C_Hf near the a-HfO2/a-SiO2 interface, 0.1 Å into the amorphous SiO2 from interface 2, at a site bonded to 7 O by HSE (remark: one site in one model; a metastable level; includes a wider rearrangement of the stack; not converged with the cell's size; this method missed its lab check) => thermodynamic transition level ε(-2/-3) relative to the valence band maximum of amorphous HfO2 5.29 eV, thermodynamic transition level (-2/-3), energy below the conduction band minimum of amorphous HfO2 0.26 eV, thermodynamic transition level ε(-2/-3) relative to the valence band maximum of amorphous SiO2 5.76 eV, thermodynamic transition level (-2/-3), energy below the conduction band minimum of amorphous SiO2 1.71 eV, thermodynamic transition level ε(-3/-4) relative to the valence band maximum of amorphous HfO2 4.21 eV, thermodynamic transition level (-3/-4), energy below the conduction band minimum of amorphous HfO2 1.34 eV
H-decorated O vacancy near the interface of amorphous HfO2 on amorphous Al2O3, 0.9 Å into the amorphous HfO2 from interface 1 by HISS (remark: one site in one model; a metastable level in HSE06; the glass itself may hold the carrier; the passivant doesn't stay bonded at the defect; includes a wider rearrangement of the stack; the same calculation in HSE06 missed its lab check) => thermodynamic transition level ε(+3/+2) relative to the valence band maximum of amorphous HfO2 5.60 eV